At the ωB97X-D3(BJ) level, an intermediate of the gas-phase ligand exchange MoH(O)2Cl + AlH3 → MoH2(O)2 + AlH2Cl (singlet, whose only reacting bonds are the old Mo-Cl and the new Mo-H) shows a r(Al–Cl) for the bond made in the reaction of 4.95 Å and a Mayer bond order (MBO) of the Al–Cl bond created during the reaction of 0.00.

According to ωB97X-D3(BJ), the transition state of the gas-phase ligand exchange PtCl2(CO)2 + Al(C2H5)3 → Pt(C2H5)Cl(CO)2 + Al(C2H5)2Cl (singlet path) has an Al-Cl distance (forming bond) of 2.32 Å and a forming-bond Al-Cl Mayer BO of 0.52.

According to ωB97X-D3(BJ), the gas-phase formation of RuH3Cl and AlH2Cl from RuH2Cl2 and AlH3 via ligand exchange has an Al-Cl bond length in the second product (bond formed by the reaction) of 2.10 Å, a MBO of the newly formed Al–Cl bond in product 2 of 1.18 and a Hirshfeld charge of the aluminum atom in the second product of 0.52 e.

At the ωB97X-D3(BJ) level, an intermediate in the gas-phase ligand-exchange reaction Ti(CH3)Cl3 + Al(C2H5)3 → Ti(C2H5)(CH3)Cl2 + Al(C2H5)2Cl (singlet, with both the reactant and the product bonds) shows a r(Al–Cl) for the bond made in the reaction of 2.23 Å and a Mayer bond order (MBO) of the Al–Cl bond created during the reaction of 0.72.

According to ωB97X-D3(BJ), the product complex of the gas-phase ligand exchange IrCl(CO)3 + Al(N(CH3)2)3 → Ir(N(CH3)2)(CO)3 + Al(N(CH3)2)2Cl (singlet) has a r(Al–Cl) for the bond made in the reaction of 2.14 Å and a Mayer bond order (MBO) of the Al–Cl bond created during the reaction of 1.14.

At the ωB97X-D3(BJ) level, the transition state of the gas-phase ligand exchange NiH(tmeda)Cl + AlH3 → NiH2(tmeda) + AlH2Cl (singlet path, step 2 of 2; tmeda: tetramethylethylenediamine) shows a r(Al–Cl) for the bond made in the reaction of 2.22 Å and a Mayer bond order (MBO) of the Al–Cl bond created during the reaction of 0.76.

According to ωB97X-D3(BJ), an intermediate in the gas-phase ligand-exchange reaction HfH2Cl2 + AlH3 → HfH3Cl + AlH2Cl (singlet, with both the reactant and the product bonds) has a r(Al–Cl) for the bond made in the reaction of 2.35 Å and a Mayer bond order (MBO) of the Al–Cl bond created during the reaction of 0.55.